Computed values

compound	case	method	remark	result
bare Cu2O(111)	surface Cu atom (bonded to O, and to N of the adsorbate; 0.3 Å below the adsorbate-free surface's top heavy atom) beside intact adsorbed SiMe3(NMe2), coverage 0.81 per nm²	r2SCAN+rVV10	another termination may be more stable; the surface is metastable, as it has a lower form	bond length Cu-O 1.88 Å; bond length Cu-N (to the adsorbate) 1.97 Å
dimerized Si(100) (2×1) with a monolayer of H, one on each dimer atom	Cu atom (in C5H12CuNO; bonded to O and N, and to 2 Si of the surface) of the adsorbed product of the step Si-H* + Cu(dmap)2 → Si-Cu(dmap)* + Hdmap (dmap = 1-dimethylamino-2-propoxo), adsorbed at an areal density of 0.85/nm²	r2SCAN+rVV10	the product may have lower forms	bond length Cu-O 1.87 Å; bond length Cu-N 2.06 Å; shortest bond length Cu-Si (to the surface) 2.20 Å; longest bond length Cu-Si (to the surface) 2.41 Å; height above the adsorbate-free surface's top heavy atom 1.1 Å